Calculated properties

1. clean (001) surface of germanium with 2×1 periodicity, reaction PH3(g) → PH2* + H* (dissociative adsorption) at the two atoms of one dimer (bare Ge and bare Ge), in-plane supercell area 2.56 nm²: r2SCAN+rVV10 (remark: not checked against measurements) precursor-state adsorption energy before reaction (negative = bound) -1.04 eV, E_rxn (product vs. separated reactants) -1.57 eV
2. F-covered amorphous SiO2 (4.1 F atoms/nm²), ligand transfer F* + SiHCl(CH3)2 → Cl* + SiHF(CH3)2, which hands Cl to a top Si atom (originally bonded to 3 O and 1 F), 1.45 nm² slab cell: HSE06-D3(BJ)//r2SCAN+rVV10 (remark: not checked against measurements; one patch of a glass that a learned potential made) adsorption energy of the unreacted molecule (negative = exothermic) -0.56 eV, reaction energy ΔE = E(separated products) − E(separated reactants) 0.17 eV, E(adsorbed products) − E(separated reactants) -0.17 eV, desorption energy (E_des) of the gas-phase product 0.34 eV
3. β-Si3N4(0001) with 6.0 NH2 and 6.0 NH per nm², reaction N-H* + SiMe3(NHSiMe3) → N-SiMe2(NHSiMe3)* + CH4 (first ligand exchange), 1.50 nm² cell: HSE06-D3(BJ)//r2SCAN+rVV10 (remark: not checked against measurements) energy of adsorption of the unreacted species (exothermic taken as negative) -0.71 eV, reaction energy after byproduct desorption, relative to the separated reactants -1.41 eV, energy change on going from infinitely separated reactants to surface-bound products, before any desorb -1.62 eV, desorption energy E_des of the gaseous product 0.21 eV
4. hydroxylated monoclinic HfO2(-111), with 2.3 terminal OH and 2.3 bridging OH per nm², reaction O-H* + AlCl3 → O-AlCl2* + HCl (first ligand exchange), A_cell = 1.31 nm²: HSE06-D3(BJ)//r2SCAN+rVV10 (remark: not checked against measurements; other bonds change too) energy of adsorption of the unreacted species (exothermic taken as negative) -3.63 eV, reaction energy after byproduct desorption, relative to the separated reactants -2.22 eV